Simulation summary

The reaction O-H* + ZrCl4 → O-ZrCl3* + HCl on amorphous HfO2 with 6.7 OH/nm² (simulation cell cross-section 1.19 nm²) was studied in r2SCAN+rVV10 (remark: one patch of a glass that a learned potential made), where its H-Cl distance at the transition state (a bond that the reaction forms) equals 1.65 Å, its Zr-O distance at the transition state (a bond that the reaction forms) equals 2.11 Å, its O-H distance at the transition state (a bond that the reaction breaks) equals 1.11 Å, its Zr-Cl distance at the transition state (a bond that the reaction breaks) equals 3.47 Å, its lower bound on the transition state's imaginary frequency equals 61 cm-1 and its zero-point correction to the transition-state energy (relative to the separated reactants) equals -0.03 eV.